formula & system & theory & remark & result \\
\hline
hcp Re twin boundary with twin plane (21-33) & - & r2SCAN + Landauer transport & this method missed its lab check & AR 1.02 fΩ m²; 1 − T̄ (T̄ = mean electron transmission probability) 55.5 %; ballistic Landauer conductance per unit area 0.5440 ×10¹⁵ S/m² \\
reduced-density amorphous InGaZnO4 (ρ = 4.75 g cm⁻³) & O atom (bonded to 2 In and 2 Zn at 1.98 to 2.16 Å), defect-free, melt-quenched sample 6 & r2SCAN with semicore states & such values missed their lab check; a learned potential made the glass & ¹⁷O quadrupolar coupling constant C_Q 2.11 MHz \\
reaction of [HfF3(OH)3]²⁻ with HF in water to give [HfF4(OH)2]²⁻ and H2O & - & DLPNO-CCSD(T)/CBS//B3LYP-D4 plus ωB97M-V/SMD solvation with no outer waters & not checked against measurements, and ωB97M-V/SMD's mean absolute error on binding constants is 8.1 log units & logarithm of the equilibrium constant (log_10 K) at 25 °C 13.5 \\
adsorbed cyclo-CH2CH2CH2CH2CH2 on the (111) surface of rhodium & - & optB88-vdW//rev-vdW-DF2 & the same calculation in rev-vdW-DF2 missed its lab check on binding energies & Gibbs free energy change on adsorption (harmonic) at 200 °C and 10 Pa 0.42 eV; Gibbs free energy change on adsorption (harmonic) at 300 °C and 10 Pa 0.66 eV; Gibbs free energy change on adsorption (harmonic) at 400 °C and 10 Pa 0.90 eV \\
non-crystalline Al2O3 with 7.2 surface OH groups per square nanometer & reaction OH* + MeSH → SMe* + H2O (MeSH = methanethiol), cell footprint 1.11 nm², gas pressure set to 10 Pa & transition-state theory on optB88-vdW//r2SCAN+rVV10 & r2SCAN+rVV10 missed its lab check on sticking probabilities; no saddle was found; one patch of a glass that a learned potential made; the product isn't quite the equation's; the slab has a lower form & log10 of the net turnover frequency in s⁻¹ at 150 °C, neglecting competing reactions -6.1; log10 of the net turnover frequency in s⁻¹ at 250 °C, neglecting competing reactions -4.8; log10 of the net turnover frequency in s⁻¹ at 350 °C, neglecting competing reactions -3.8; log10 of the net turnover frequency in s⁻¹ at 450 °C, neglecting competing reactions -3.1 \\
reaction of the OH⁻ anion with Ga(OH)2(H2O)–AsH2 (model compound for GaAs) that cleaves the Ga–As linkage in water & no further explicit waters, etchant at 1 mol/L, hydrolysis & B3LYP-D4/C-PCM & this method missed its lab check; the metal has fewer neighbors than in many solids, so may react far more easily than its film; the metal may hold too few waters; with so few waters the separated reactants lie too high, so the etchant seems too reactive; ωB97M-V's barriers on metals are below measured ones & free energy difference at 25 °C between the two points that fix the ωB97M-V barrier (upper minus lower) 109.1 kJ/mol \\
bare Ru(0001) surface & reaction [C5H9O2]* + HfCl4 → Cl* + [C5H9O2]HfCl3* at a full inhibitor layer of pivalic acid (bound by tBuCOOH → C5H9O2* + ½ H2; 3.8 per nm²), 1.57 nm² supercell & optB88-vdW//r2SCAN+rVV10 & not checked against measurements; the top may be a constrained point on the way into the layer & transition-state level, with the zero of energy at the separated reactants 0.42 eV \\
isolated S⁰–Cs⁰ atom pair & lowest electronic state found, relative to the separated-atom limit & scalar-relativistic CCSD(T) & not checked against measurements & V(r = 1.5 Å) 24.26 eV; V(r = 1.6 Å) 16.07 eV; V(r = 1.8 Å) 6.638 eV; V(r = 2 Å) 1.961 eV; V(r = 2.2 Å) -0.449 eV; V(r = 2.4 Å) -1.693 eV \\